Computed values

At the HSEsol level, ZnPdCuSn (space group I4̄m2, no. 119) shows an average DOS within approximately ±0.2 eV of the Fermi level of 0.191 states/eV per atom and an average band velocity magnitude at EF of 11.03 10⁵ m/s.
According to HSE06, PbTe2 (space group I4/mcm) has an average DOS within approximately ±0.4 eV of the Fermi level of 0.064 states/eV per atom.
At the TM level, Hf3SSe5 (space group P3m1) shows an effective mass of electrons of 0.49 m_0.
According to HSE06, ordered Ge₀.₅Si₂.₅N₄ (space group F4̄3m, no. 216) (uniaxial [111] strain of +0.8%) has a calculated minimum direct band gap of 4.847 eV, an elastic strain energy of 1.250 meV/atom and an axial stress under uniaxial loading (tensile positive) of 5.917 GPa.
At the HSE06 level, ZrRuSi₂ (space group R3̄m, no. 166) shows a calculated bandgap of 0.0 eV.
According to PBEsol, SrLaYAg (space group P4mm, no. 99) has a lowest q = 0 optical phonon frequency ν_opt (minus sign if imaginary) of 62.72 1/cm, a phonon contribution to the basal-plane electrical resistivity at room temperature of 73.46 micro-ohm cm, a c-axis resistivity due to electron-phonon scattering at room temperature of 82.87 micro-ohm cm, an electron-phonon coupling constant λ of 0.491 and an electron mean free path at room temperature of 2.922 nm.
According to HSE06, TiTaWAl (space group Pmmm, no. 47) (remark: without LO-TO splitting) has an ω_max(Γ) of 358 1/cm.
At the r2SCAN+D3(BJ) level, NdHI₂ (space group P6₃/mmc, no. 194) (shear strain of +2.25% between the [112̄0] and [0001] directions) (remark: doubtful: the cell isn't fully relaxed) shows a net spin moment of 0.8 μB per atom.
At the PBEsol level, wurtzite-kesterite Ag₂ZnSiS₄ (ε_biax = +1.5% in the (010) plane) shows an elastic strain energy of 2.921 meV/atom and an average of the two in-plane principal stresses (tension taken as positive) of 1.541 GPa.
According to SCAN+rVV10, Cr₃N₂ (space group R3̄m, no. 166) has an average DOS within approximately ±0.2 eV of the Fermi level of 0.708 states/eV per atom.
According to PBEsol, CoCu₅ (space group Cmmm, no. 65) has a cell volume per atom of 11 Å³ per atom.
At the HSE06 level, CuSnAsSb (space group R3m) shows a calculated bandgap of 0.0 eV.
According to HSE06, Ta₃Cr₅ (space group P4/mmm, no. 123) has an enthalpy of formation of 0.6 eV per atom.
According to mBEEF, InSnSb (space group P63mc) (-2.4% uniaxial strain along [0001]) has a cell volume per atom of 29 Å³ per atom.
At the PBEsol level, Mg2Si2PSbAs2 (space group C2) (+1.5% biaxial strain in the (001) plane) shows a cell volume per atom of 24 Å³ per atom.
At the EAM (force field) level, AuNi₅ (space group Cmmm, no. 65) shows a cell volume per atom of 12 Å³ per atom.
According to r2SCAN, ordered K₀.₅Na₀.₅GeH₃ (space group Pm, no. 6) has a lowest q = 0 optical phonon frequency ν_opt (minus sign if imaginary) of 67.13 1/cm, a ⟨ε∞⟩ of 3.666 and a directionally averaged long-wavelength refractive index of 1.915.
At the r2SCAN level, AgHg₂InSe₂S₂ (space group Cm, no. 8) shows a maximum zone-centre vibrational frequency of the computational cell of 286.8 1/cm and an enthalpy of mixing ΔH_mix from the Cm end members AgHg₂InS₄ and AgHg₂InSe₄ of 10.38 meV/atom.
According to LDA, ordered Mg₀.₂₅Cd₀.₂₅Zn₀.₅S (space group Cm, no. 8) (+2.4% (001) biaxial strain, out-of-plane dimension fixed) has a calculated bandgap of 1.5 eV.
According to BLYP, Sc₃AsS₂ (space group C2/m, no. 12) has a calculated bandgap of 0.0 eV.
According to SevenNet-0 (machine-learned potential), Sc₂CuSn (space group P4/mmm, no. 123) (remark: doubtful: it relaxed to a cell whose proportions differ from the given one's by over 8%) has a cell volume per atom of 20 Å³ per atom.
At the LDA level, YLuB₂ (space group P1̄, no. 2) shows an average DOS within approximately ±0.4 eV of the Fermi level of 0.639 states/eV per atom.
According to rMS-RPBEl, Cs2Rb2AuI3 (space group Cmmm) has an effective mass of electrons of 0.94 m_0.
At the PBEsol level, Ca₂ZnNSb (space group P4/mmm, no. 123) shows an enthalpy of formation of -0.8 eV per atom.
According to LDA, Cu₂Ga₂S₅ (space group P3̄m1, no. 164) (at the lattice parameters of Mn₂Ga₂S₅) (remark: doubtful) has an average DOS within approximately ±0.2 eV of the Fermi level of 0.490 states/eV per atom.
At the PBEsol+DMFT level, ZrMoGeS6 (space group P3m1) shows a calculated bandgap of 0.0 eV.
At the SevenNet-l3i5 (machine-learned potential) level, LaTiBiO₆ (space group P312, no. 149) shows a VRH shear modulus G of 42.59 GPa, an isotropic Young's modulus in the Voigt–Reuss–Hill (VRH) scheme of 113.9 GPa, an elastic constant C11 of 210.1 GPa, an elastic constant C12 of 118.9 GPa, an elastic constant C13 of 81.41 GPa and an elastic constant C33 of 126.9 GPa.
According to r2SCAN50, CsGaSe₂ (space group C2/c, no. 15) has a calculated minimum direct band gap of 5.990 eV.
At the LDA level, CrB-type calcium monosilicide shows an average DOS within approximately ±0.2 eV of the Fermi level of 0.480 states/eV per atom and an average band velocity magnitude at EF of 3.663 10⁵ m/s.
At the optB88-vdW level, ordered MgSe₀.₄Te₀.₆ (space group I4̄m2, no. 119) (uniaxial [001] strain of +1.6%) shows a calculated bandgap of 2.1 eV.
According to PET-OMAD-S (machine-learned potential), V₂AlC (vanadium aluminium carbide) (space group R3̄m, no. 166) has a VRH shear modulus G of 74.14 GPa, an isotropic Young's modulus in the Voigt–Reuss–Hill (VRH) scheme of 192.9 GPa, an elastic constant C11 of 284.0 GPa, an elastic constant C12 of 93.13 GPa, an elastic constant C13 of 94.58 GPa and an elastic constant C33 of 325.1 GPa. Experimentally, V2AlC (P63/mmc) has a shear modulus of 116 GPa and a Young's modulus of 277 GPa (polycrystal, sound velocity).
At the r2SCAN+D4 level, InAl₃N₃Sb (space group P3m1, no. 156) shows an average DOS within approximately ±0.2 eV of the Fermi level of 0.136 states/eV per atom.